Calculated properties

Compound & Symmetry & System & Theory & Remark & Result \\
\hline
dissociation of adsorbed SiHCl$_{2}$ into adsorbed SiCl$_{2}$ and H on Ni(111) & - & - & RPBE//rev-vdW-DF2 & not checked against measurements & reaction energy (each species adsorbed separately) -0.73 eV \\
amorphous Zn2SiO4 & - & reaction Zn-O + H2O → Zn-OH + H-O of one molecule with one Zn-O bond, at one 1.9 Å bond picked as typical, with the attacked Zn bonded to 4 O, and the leaving O to 1 Si and 2 Zn at angles of 113° and 119° to the bond & transition-state theory on r2SCAN+rVV10 & not checked against measurements; a learned potential made the glass; other bonds change too; the search is unsure in glasses with a metal; includes the molecule's move from another atom, where it may react more easily; rough, as the saddle's unstable mode wasn't resolved; the attacked bond doesn't fully break; a higher saddle may lie on the way; no tunnelling or back reaction & log10 of the rate constant in s⁻¹ (once the molecule is beside the bond, 400 °C) 4.0; log10 of the rate constant in s⁻¹ (once the molecule is beside the bond, 900 °C) 8.0 \\
CH$_{3}$N(C)CH$_{2}$CH$_{2}$N on the Al/Ni-terminated (110) surface of NiAl & - & - & r2SCAN+rVV10//rev-vdW-DF2 & the same calculation in rev-vdW-DF2 missed its lab check & formation energy (against CH4(g), NH3(g) and H2(g)) 4.96 eV \\
gaseous Ta(OEt)4 & - & name: tetraethoxotantalum & PBE0-D3(BJ)//ωB97X-D3(BJ) & not checked against measurements & vertical ionization energy 6.13 eV; adiabatic ionization energy 4.24 eV; vertical electron affinity 0.09 eV; adiabatic electron affinity 0.57 eV; anion vertical detachment energy 1.01 eV \\
amorphous In-Ga-Zn oxide (In:Ga:Zn = 1:1:2) & - & In atom (bonded to 5 O; to 6 O without the defect; 2.31 Å from the defect) at an O vacancy (charge 0; the missing O was bonded to 1 In and 2 Ga; nearest metals Ga at 1.5 Å, Ga at 1.6 Å, In at 2.3 Å, Zn at 3.1 Å and Ga at 3.4 Å) & r2SCAN & not checked against measurements; a learned potential made the glass; with the core hole its sign may differ & initial-state In 1s binding-energy shift (relative to its element's mean in the defect-free film) 0.23 eV; initial-state In 1s binding-energy shift (relative to the same atom without the defect) 0.45 eV \\
gas-phase dissociative ionization e⁻ + PH(OMe) → PH + OCH3⁺ (rearranged) + 2 e⁻ & - & - & PBE0-D3(BJ)//ωB97X-D3(BJ) & not checked against measurements & thermochemical threshold energy at 0 K 10.57 eV \\
OH(a) → H(a) + O(a) on the (110) face of molybdenum precovered with oxygen at 10.7 atoms/nm² & - & slab area 1.12 × 10⁻¹⁴ cm² per cell & r2SCAN+rVV10//rev-vdW-DF2 & not checked against measurements; the layer rearranges into a lower form than its reference; the layer has a lower arrangement that the search missed & reaction energy (each species adsorbed separately) -0.54 eV \\
zinc blende gallium arsenide & - & As-on-Ga antisite (As$_\text{Ga}$), net charge +1, spin state S = 1/2, defect symmetry ~Td & HSE06 & - & net spin on all the As atoms 0.86 electrons; net spin on all the Ga atoms 0.14 electrons \\
reaction TiBr4(g) + 9/2 SiH2Cl2(g) → TiSi(s) + 3 SiHCl3(g) + 1/2 SiBr2(g) + 3/2 H2(g) + 3 HBr(g) & - & - & r2SCAN+rVV10//rev-vdW-DF2 & this method missed its lab check, putting depositions too far uphill & electronic reaction energy 3.24 eV; reaction free energy with each gas at 1 bar (200 °C) 1.82 eV; reaction free energy with each gas at 1 bar (300 °C) 1.56 eV; reaction free energy with each gas at 1 bar (400 °C) 1.30 eV \\
interstitial H in a non-crystalline In-Ga-Zn mixed oxide (In:Ga:Zn = 2:2:1 by moles of metal) & - & +1 charge, hydroxyl H on an O linked to In at 2.02, 2.18 Å, next O at 1.72 Å from H & r2SCAN & a learned potential made the glass; this method's wavenumbers just missed their lab check & harmonic O-H stretch wavenumber 3134 cm-1; O-H bond length 0.995 Å; Bader charge of H 0.63 e \\
CaRhIn4 & Pmma & r2SCAN structure, axes b < c < a & LAK & - & ballistic conductance per area (across the (001) plane) 0.215 ×10¹⁵ S/m²; ballistic conductance per area (across the (100) plane) 0.207 ×10¹⁵ S/m²; ballistic conductance per area (across the (010) plane) 0.319 ×10¹⁵ S/m²; ballistic conductance per area (across the (110) plane) 0.300 ×10¹⁵ S/m²; ballistic conductance per area (across the (101) plane) 0.223 ×10¹⁵ S/m²; ballistic conductance per area (across the (011) plane) 0.308 ×10¹⁵ S/m² \\
PbTiO$_{3}$ (perovskite) & - & (001)-oriented film under +1% biaxial strain, Amm2 phase, pseudocubic axes with a ≤ b & r2SCAN+rVV10 & this method missed its lab check; the cell is polar, so this may be a frozen ferroelectric's response; r2SCAN+rVV10 missed a lab check of how strain shifts anatase's soft mode & soft-mode frequency along a 41 cm-1; soft-mode frequency along b 41 cm-1; soft-mode frequency along c 67 cm-1; soft-mode share of the ionic permittivity along a 0.91; soft-mode share of the ionic permittivity along b 0.91; soft-mode share of the ionic permittivity along c 0.78 \\